CrMoF6 (chromium molybdenum fluoride) [P21/c, No. 14] by r²SCAN → formation energy per atom -2.84 eV per atom
ordered SrSb0.5As0.5 [P31m, No. 157] by r²SCAN → formation energy per atom -1.21 eV per atom
SrLaF5 (strontium lanthanum fluoride) [P4/mmm, No. 123] by r2SCANh → formation energy per atom -4.34 eV per atom
P4N3Cl11 [P1, No. 1] by r²SCAN → formation energy per atom -0.71 eV per atom
PbHgF4 (lead mercury fluoride) [I41/amd, No. 141] by optB86b-vdW → formation energy per atom -1.97 eV per atom
MnLi2TeSe [P42mc, No. 105] by r²SCAN → formation energy per atom -1.02 eV per atom
Nd-Tl compound Nd3Tl5 [Cmcm, No. 63] by GGA-PBE → formation energy per atom -0.38 eV per atom
RbCuSc2Se4 (rubidium copper scandium selenide) [Cmcm, No. 63] by r2SCAN+rVV10 → formation energy per atom -1.57 eV per atom
Si16Sb8As30Te9 [P-3, No. 147] by r2SCAN+rVV10 → formation energy per atom -0.07 eV per atom
Sm-Zr-Bi compound Sm3ZrBi5 [P63/mcm, No. 193] by r²SCAN → formation energy per atom -0.86 eV per atom
Ca-Mg-Ni-Sn compound Ca6MgNiSn [Immm, No. 71] by r²SCAN → formation energy per atom -0.21 eV per atom
Na4MoO4 (sodium molybdenum oxide) [C2/m, No. 12] by r²SCAN → formation energy per atom -1.79 eV per atom
CsTaCl6 (cesium tantalum chloride) [R-3, No. 148] by rev-vdW-DF2 → formation energy per atom -1.76 eV per atom [lab value: CsTaCl6 (phase not stated): formation enthalpy = -1410 kJ/mol (single crystal, 298 K)]
La-Ru-Cu-Ga compound LaRuCuGa3 [P-6m2, No. 187] by r²SCAN → formation energy per atom -0.42 eV per atom
KTcO5P [Pnma, No. 62] by r²SCAN → formation energy per atom -2.10 eV per atom
CaMgSi (calcium magnesium silicide) [P-62m, No. 189], without spin polarization by r²SCAN → formation energy per atom -0.49 eV per atom
Yb2VO4 (ytterbium vanadium oxide) [P42/ncm, No. 138] by HSE → formation energy per atom -2.98 eV per atom
ordered PdSe1.5S0.5 [P21, No. 4] by optB88-vdW → formation energy per atom -0.27 eV per atom
La-Mg-Zn compound LaMgZn [P-62m, No. 189] by GGA-PBE → formation energy per atom -0.27 eV per atom
CaPbF6 [R-3] by GGA-PBE → formation energy per atom -2.68 eV per atom
Fe2GeS4 [I-42m, No. 121] by r²SCAN → formation energy per atom -0.34 eV per atom
NaClF4 [C2/m] by r²SCAN → formation energy per atom -1.48 eV per atom
U2O5 (uranium oxide) [Cmcm, No. 63] by r2SCAN+U → formation energy per atom -3.40 eV per atom
Hf2Te [P63/mmc] by r²SCAN → formation energy per atom -0.50 eV per atom
Mn-Co-Ga compound Mn4CoGa [Pmn21, No. 31] by r²SCAN → formation energy per atom -0.16 eV per atom
LaIrGa2 [Cmcm], no spin by GGA-PBE → formation energy per atom -0.71 eV per atom
ScVO4B [Pnma, No. 62] by r²SCAN → formation energy per atom -2.96 eV per atom
Hg3OCl2 [Imma, No. 74] by r2SCAN+rVV10 → formation energy per atom -0.55 eV per atom
AgO (silver oxide) [P21/c, No. 14] by r2SCANh → formation energy per atom -0.08 eV per atom [lab value: formation enthalpy = -0.063 eV/atom (single crystal, 298 K)]
Ba2V3F12 (barium vanadium fluoride) [R3, No. 146] by r²SCAN → formation energy per atom -3.55 eV per atom
U-Cu-Sn compound UCuSn [P63/mmc, No. 194] by GGA-PBE → formation energy per atom -0.04 eV per atom
NaInSe2 [I-42d] by HSE → formation energy per atom -0.95 eV per atom